Computed values

At the DD-PBE0 on HSE06 geometries level, the Mn<sub>Ga</sub>–O<sub>N</sub> center in hexagonal GaN (charge 0, spin 5/2, about Cs symmetry, nucleus: Ga with 4 N at 1.92 to 1.96 Å, 3.17 Å from the atom with the most spin, mean of 2 alike) (remark: the isotropic part lacks core polarization) shows a Fermi contact term for ⁶⁹Ga of 8.08 MHz and a ⁶⁹Ga anisotropic hyperfine parameter b (A∥ = a + 2b) of 0.65 MHz.